At the rev-vdW-DF2 level, the band of the O-H stretch of OH bonded to Hf (the 3rd highest in wavenumber of 3 such; one mode per cell) at the reacting site after the step O-Hf(C5H5)(OH)2* + H2O → O-Hf(OH)3* + CpH (earlier: HfCp(NMe2)3 binds at O-H and loses NMe2 as HNMe2, then H2O replaces the grafted group's NMe2 with OH, releasing HNMe2 (twice)) on hydroxylated (101) face of α-cristobalite SiO2 with 4.9 OH nm⁻² present as single silanols (1.6 nm² cell) (remark: not checked against measurements; the product may have lower forms) shows an infrared intensity I⊥ (per cell, field perpendicular to the surface plane) of 14 km/mol.